First-principles data

ordered PbHgS1.75Se0.25 [P3m1] by HSE06 => computed smallest direct gap 0.639 eV
CdPb4Se5 [I4/mmm], biaxially strained by +1% in the (110) plane by r2SCAN => computed smallest direct gap 0.985 eV
YNaSn2S4 [P2/m] by SCAN+rVV10 => computed smallest direct gap 1.040 eV
C4H3BrN2 [P2_1/c], at 6 GPa by DD-PBE0 => computed smallest direct gap 4.952 eV